YbCaI4 [P2/m]
functional: r²SCAN + SOC
SOC-induced valence-band spin splitting: 0.00 meV
VB spin-splitting coefficient α: 0.00 eV Å
conduction-band spin splitting: 0.00 meV
spin-splitting coefficient αCB: 0.00 eV Å

AgLi2BrCl2 [Cmc21]
functional: r²SCAN + SOC
SOC-induced valence-band spin splitting: 8 meV
conduction-band spin splitting: 0.00 meV

Li4P2S6 [P-3m1]
functional: r²SCAN + SOC
SOC-induced valence-band spin splitting: 0.00 meV
VB spin-splitting coefficient α: 0.00 eV Å
conduction-band spin splitting: 0.00 meV
spin-splitting coefficient αCB: 0.00 eV Å

Na6Zn(SO4)4·2H2O [P-1]
functional: r²SCAN + SOC
SOC-induced valence-band spin splitting: 0.00 meV
VB spin-splitting coefficient α: 0.00 eV Å
conduction-band spin splitting: 0.00 meV
spin-splitting coefficient αCB: 0.00 eV Å

BaH2TeO2F4 [Pmn21]
functional: r²SCAN + SOC
SOC-induced valence-band spin splitting: 10 meV
conduction-band spin splitting: 83 meV
spin-splitting coefficient αCB: 0.36 eV Å

SrRb2P2O6 [C2/m]
functional: r²SCAN + SOC
SOC-induced valence-band spin splitting: 0.00 meV
VB spin-splitting coefficient α: 0.00 eV Å
conduction-band spin splitting: 0.00 meV
spin-splitting coefficient αCB: 0.00 eV Å

CaNaCl3 [R-3]
functional: r²SCAN + SOC
SOC-induced valence-band spin splitting: 0.00 meV
VB spin-splitting coefficient α: 0.00 eV Å
conduction-band spin splitting: 0.00 meV
spin-splitting coefficient αCB: 0.00 eV Å

SrCu2Se2 [I4/mmm]
functional: r²SCAN + SOC
SOC-induced valence-band spin splitting: 0.00 meV
VB spin-splitting coefficient α: 0.00 eV Å
conduction-band spin splitting: 0.00 meV
spin-splitting coefficient αCB: 0.00 eV Å

NbCsF6 [R-3]
functional: r²SCAN + SOC
SOC-induced valence-band spin splitting: 0.00 meV
VB spin-splitting coefficient α: 0.00 eV Å
spin-orbit split-off energy of the conduction band: 0.13 eV
conduction-band spin splitting: 0.00 meV
spin-splitting coefficient αCB: 0.00 eV Å

Bi2Se4Cl7 [P-1]
functional: r²SCAN + SOC
SOC-induced valence-band spin splitting: 0.00 meV
VB spin-splitting coefficient α: 0.00 eV Å
conduction-band spin splitting: 0.00 meV
spin-splitting coefficient αCB: 0.00 eV Å

BiCaO3 [R3]
functional: r²SCAN + SOC
SOC-induced valence-band spin splitting: 25 meV
conduction-band spin splitting: 62 meV
spin-splitting coefficient αCB: 0.19 eV Å

Mg4SrBa3F16 [Cm]
functional: r²SCAN + SOC
SOC-induced valence-band spin splitting: 2 meV
conduction-band spin splitting: 0.00 meV

SnIn3Ag3S8 [R-3m]
functional: r²SCAN + SOC
SOC-induced valence-band spin splitting: 0.00 meV
VB spin-splitting coefficient α: 0.00 eV Å
conduction-band spin splitting: 0.00 meV
spin-splitting coefficient αCB: 0.00 eV Å

RbYSe2O8 [P-3m1]
functional: r²SCAN + SOC
SOC-induced valence-band spin splitting: 0.00 meV
VB spin-splitting coefficient α: 0.00 eV Å
conduction-band spin splitting: 0.00 meV
spin-splitting coefficient αCB: 0.00 eV Å

uzonite (As4S5)
functional: r²SCAN + SOC
SOC-induced valence-band spin splitting: 0.00 meV
VB spin-splitting coefficient α: 0.00 eV Å
conduction-band spin splitting: 0.00 meV
spin-splitting coefficient αCB: 0.00 eV Å

K2GeAs2 [Ibam]
functional: r²SCAN + SOC
SOC-induced valence-band spin splitting: 0.00 meV
VB spin-splitting coefficient α: 0.00 eV Å
conduction-band spin splitting: 0.00 meV
spin-splitting coefficient αCB: 0.00 eV Å

Pa2SrBa3N6 [C2/m]
functional: r²SCAN + SOC
SOC-induced valence-band spin splitting: 0.00 meV
VB spin-splitting coefficient α: 0.00 eV Å
conduction-band spin splitting: 0.00 meV
spin-splitting coefficient αCB: 0.00 eV Å

C9H15N3O6S [P-1]
functional: r²SCAN + SOC
SOC-induced valence-band spin splitting: 0.00 meV
VB spin-splitting coefficient α: 0.00 eV Å
conduction-band spin splitting: 0.00 meV
spin-splitting coefficient αCB: 0.00 eV Å

Y5O10Te2Br3 [C2/m]
functional: r²SCAN + SOC
SOC-induced valence-band spin splitting: 0.00 meV
VB spin-splitting coefficient α: 0.00 eV Å
conduction-band spin splitting: 0.00 meV
spin-splitting coefficient αCB: 0.00 eV Å

TaInPdO6 [P42nm]
functional: r²SCAN + SOC
SOC-induced valence-band spin splitting: 0.00 meV
VB spin-splitting coefficient α: 0.06 eV Å
conduction-band spin splitting: 0.00 meV
spin-splitting coefficient αCB: 0.06 eV Å

Ag2SiF6 [C2/m]
functional: r²SCAN + SOC
SOC-induced valence-band spin splitting: 0.00 meV
VB spin-splitting coefficient α: 0.00 eV Å
conduction-band spin splitting: 0.00 meV
spin-splitting coefficient αCB: 0.00 eV Å

Ag2PdBr4 [Cmce]
functional: r²SCAN + SOC
SOC-induced valence-band spin splitting: 0.00 meV
VB spin-splitting coefficient α: 0.00 eV Å
conduction-band spin splitting: 0.00 meV
spin-splitting coefficient αCB: 0.00 eV Å

YKCs2Br6 [P21/c]
functional: r²SCAN + SOC
SOC-induced valence-band spin splitting: 0.00 meV
VB spin-splitting coefficient α: 0.00 eV Å
conduction-band spin splitting: 0.00 meV
spin-splitting coefficient αCB: 0.00 eV Å

BeBr2·H2O [Cmc21]
functional: r²SCAN + SOC
SOC-induced valence-band spin splitting: 0.00 meV
VB spin-splitting coefficient α: 0.11 eV Å
conduction-band spin splitting: 0.00 meV